First-principles data

compound & symmetry & case & functional & remark & emission peak if radiative (electron capture at charge +1) [eV] \\
\hline
PZT 50/50 (Pb₂ZrTiO₆) & #160 & point defect Ru_Ti & r2SCAN with HSE06 band edges & such peaks were too low in GaN & 1.41 \\